Computed values

| crystal | space group | case | method | volume per atom [Å³ per atom] |
|---|---|---|---|---|
| TiSiC2 | P-4m2 | -2% biaxial strain in the (110) plane | PET-OMat-S (machine-learned potential) | 11.8 |